DFT results

compound  symmetry  method  result
Sr3Pt3Ga  C2/m  r2SCAN meta-GGA  atomic volume 24.8 Å^3/atom
LaCo4Ga8  I4/mmm  r2SCAN meta-GGA  resistivity–mean free path product along the worst axis 15.7 ×10⁻¹⁶ Ω m²; transport spin polarization P_t 61 %
Sr3Ag3Ga  C2/m  r2SCAN meta-GGA  DOS at E_F 0.64 per eV per atom
SrPb2I6  C2/m  r2SCAN+rVV10  d_NN(Pb–I) 3.23 angstrom; d_NN(Sr–I) 3.27 angstrom
TbIr2Ge2  P4/nmm  r2SCAN meta-GGA  B_0 177 GPa
Mn6GaAl  P4/mmm  r2SCAN meta-GGA  unsigned quadrupole coupling constant (QCC) of Al 3.58 MHz; highest pure quadrupole resonance frequency of aluminum 1.07 MHz
AuP2  C2/c  r2SCAN meta-GGA  EFG tensor eigenvalue V_zz for P -3.97 ×10²¹ V/m²; EFG asymmetry parameter η at the P site 0.77
SrPdCu4  F-43m  r2SCAN meta-GGA  number of electrons in occupied 4d states per Pd atom 9.6; occupied Pd 4d band center relative to the Fermi level -2.36 eV; number of electrons in occupied 3d states per Cu atom 9.8; occupied Cu 3d band center relative to the Fermi level -2.95 eV
KCuGaF6  P21/c  r2SCAN shifted to the HSE06 gap  E_onset (direct absorption, α = 1/μm) 5.00 eV; theoretical excess of the optical onset over the energy gap 0.06 eV; E_onset (direct absorption, α = 10/μm) 6.25 eV; 589 nm absorption coefficient due to k-conserving transitions 0.00 per μm; ideal solar cell efficiency for a 0.5 μm thick absorber with direct absorption only 0.0 %
Sr2Pt3AuIn4  P-4m2  r2SCAN meta-GGA  CIELAB lightness 85; redness (a*) -2; CIELAB yellow-blue coordinate b* 10; CIELAB chroma C* 10
Ba2CuHgO4  P4/mmm  r2SCAN meta-GGA  magnetic moment per atom 0.00 μ_B/atom
La2CoIr3Ge4  P-4m2  r2SCAN meta-GGA  d ln M/d ln V 1.99; hydrostatic bulk modulus 146 GPa
Ba6Bi2AsS  P21/c  r2SCAN+rVV10  unsigned quadrupole coupling constant (QCC) of As 26.9 MHz; highest pure quadrupole resonance frequency of arsenic 15.5 MHz; EFG tensor eigenvalue V_zz for S -1.44 ×10²¹ V/m²; EFG asymmetry parameter η at the S site 0.93; unsigned quadrupole coupling constant (QCC) of S 2.41 MHz; highest pure quadrupole resonance frequency of sulfur 1.37 MHz
Sc3P  Cmcm  r2SCAN meta-GGA  magnetic moment per atom 0.00 μ_B/atom
PdAg3  I4/mmm  r2SCAN meta-GGA  number of electrons in occupied 4d states per Pd atom 9.6; occupied Pd 4d band center relative to the Fermi level -2.08 eV; number of electrons in occupied 4d states per Ag atom 9.9; occupied Ag 4d band center relative to the Fermi level -4.55 eV
BaZnO2  P3121  r2SCAN meta-GGA  hole effective mass in the ab plane 3.8 m_0; hole effective mass along the c axis 4.4 m_0
Ba2SrAu6  P6/mmm  r2SCAN meta-GGA  Re ε_r at 633 nm wavelength -0.25; optical dielectric constant (imaginary part, 633 nm) 14
Ca4Bi2O  P21/m  r2SCAN+rVV10  elastic stiffness constant C11 61.6 GPa; elastic stiffness constant C12 14.7 GPa; elastic stiffness constant C13 22.6 GPa; elastic stiffness constant C22 61.2 GPa; elastic stiffness constant C23 17.2 GPa; elastic stiffness constant C33 86.1 GPa
GdYZn2As2O2  P4mm  HSE06 hybrid DFT  theoretical direct band gap 1.78 eV
Ba8SrPt4  C2/m  r2SCAN meta-GGA  plasma frequency ω_p 1.76 eV; v_F,rms 3.29 ×10⁵ m/s; ρ_0 × λ 54.2 ×10⁻¹⁶ Ω m²; lowest plasma frequency ω_p 1.44 eV; largest principal plasma frequency 2.03 eV; resistivity scaling figure of merit ρλ for the best axis 40.9 ×10⁻¹⁶ Ω m²
BaCa2WN4  Pmn21  r2SCAN meta-GGA  EFG tensor eigenvalue V_zz for Ba 7.42 ×10²¹ V/m²; EFG asymmetry parameter η at the Ba site 0.60; unsigned quadrupole coupling constant (QCC) of Ba 42.3 MHz; highest pure quadrupole resonance frequency of barium 22.4 MHz; EFG tensor eigenvalue V_zz for Ca 1.84 ×10²¹ V/m²; EFG asymmetry parameter η at the Ca site 0.61
Hf3RhC  Cmcm  r2SCAN meta-GGA  elastic stiffness constant C44 38.6 GPa; elastic stiffness constant C55 86.3 GPa; elastic stiffness constant C66 91.5 GPa
Fr2PtH4  I4/mmm  r2SCAN+rVV10  formation energy per atom -0.43 eV per atom
LaYNpO6  P-31c  r2SCAN+U  EFG tensor eigenvalue V_zz for O 2.54 ×10²¹ V/m²; EFG asymmetry parameter η at the O site 0.33; unsigned quadrupole coupling constant (QCC) of O 1.57 MHz; highest pure quadrupole resonance frequency of oxygen 0.462 MHz